Computed values

Task: estimate the LAK + Landauer transport result for the CsCl-type RuAl (2̄ 2 7)/(5̄ 5 3) asymmetric tilt GB (θ = 45.0° about [110]) (remark: the same calculation in r2SCAN missed its lab check on pure metals' clean boundaries; a lower structure may exist).
Answer: Sharvin-corrected specific resistance 1.49 fΩ m², mean probability of electron backscattering into the (2̄ 2 7) grain for incidence from that grain 66.1 %, mean probability of electron backscattering into the (5̄ 5 3) grain for incidence from that grain 67.5 % and area-normalized Landauer conductance 0.4479 ×10¹⁵ S/m²

Q: What does r2SCAN + Landauer transport give for the RhAl(110) (CsCl-type) / TiN(111) (rock-salt, 7 atomic layers, Ti-terminated) / RhAl(110) (CsCl-type) stack (written from the bottom layer up, lattice-matched with 6:10:6 surface cells, strains up to 1.7%, close-packed rows misoriented by 19° at the lower interface and 19° at the upper) (remark: this method missed its lab check on sharp joins of pure metals; an idealized interface)?
A: The Sharvin-corrected specific resistance is 7.85 fΩ m², the mean electron reflection probability is 76.1 % and the area-normalized Landauer conductance is 0.09695 ×10¹⁵ S/m².

Task: estimate the PBEsol with spin–orbit coupling + Landauer transport result for the fcc Ir(001)/N/fcc Ir(001) junction with 6.8 N atoms per nm² (stacking from bottom to top, close-packed rows parallel) (remark: the same calculation in r2SCAN missed its lab check on sharp joins of pure metals; an idealized interface).
Answer: Sharvin-corrected specific resistance 0.585 fΩ m², mean electron reflection probability 53.1 % and area-normalized Landauer conductance 0.9087 ×10¹⁵ S/m²

Q: What does r2SCAN + Landauer transport give for the Σ5 (210)[001] symmetric tilt grain boundary in rock-salt TiN (remark: this method missed its lab check on pure metals' clean boundaries; may not be converged)?
A: The Sharvin-corrected specific resistance is 1.80 fΩ m², the mean electron reflection probability is 68.8 % and the area-normalized Landauer conductance is 0.3816 ×10¹⁵ S/m².

Q: What does LAK + Landauer transport give for the (211) twin in C11b-type MoSi₂ (remark: the same calculation in r2SCAN missed its lab check on pure metals' clean boundaries; sensitive to the cell, as the crystal has few channels)?
A: The Sharvin-corrected specific resistance is 9.02 fΩ m², the mean electron reflection probability is 49.1 % and the area-normalized Landauer conductance is 0.05441 ×10¹⁵ S/m².

Task: estimate the LAK + Landauer transport result for the asymmetric 78.6° tilt grain boundary about [110], (0 0 1)/(-7 7 2) in bcc Mo (remark: the same calculation in r2SCAN missed its lab check).
Answer: Sharvin-corrected specific resistance 0.982 fΩ m², mean probability of electron backscattering into the (0 0 1) grain for incidence from that grain 54.4 %, mean probability of electron backscattering into the (7̄ 7 2) grain for incidence from that grain 52.3 % and area-normalized Landauer conductance 0.5433 ×10¹⁵ S/m²

Q: What does LAK + Landauer transport give for an Ru(0001)/a-Ta₃SiN₂/Ru(0001) sandwich with a roughly 10 Å melt-quenched Ta₃SiN₂ layer between hcp Ru electrodes (ground state among 3 small samples only, first-named layer at the bottom, close-packed rows parallel across the stack) (remark: the same calculation in r2SCAN missed its lab check on sharp joins of pure metals; a learned potential made the glass)?
A: The Sharvin-corrected specific resistance is 3.63 fΩ m², the mean electron reflection probability is 86.0 % and the area-normalized Landauer conductance is 0.2370 ×10¹⁵ S/m².

Task: estimate the LAK + Landauer transport result for the contact between hcp Re(0001) (bottom) and fcc Rh(111) (top) (bottom-up layer order, up to 1.3% applied strain, close-packed rows parallel) (remark: the same calculation in r2SCAN missed its lab check; an idealized interface).
Answer: Sharvin-corrected specific resistance 1.50 fΩ m², mean probability of electron backscattering into the lower Re for incidence from that side 68.3 %, mean electron reflection probability for incidence from the upper Rh 78.0 % and area-normalized Landauer conductance 0.4864 ×10¹⁵ S/m²